Within r²SCAN+U, with HSE06's ε∞, MnAlNbO₅ [P1̄] is found to have an ω_max(Γ) with LO–TO splitting of 932 1/cm.

Within r2SCAN, CaBi₃Ge₃As₅O₂₄ [P3] is found to have a bulk modulus of 149 GPa.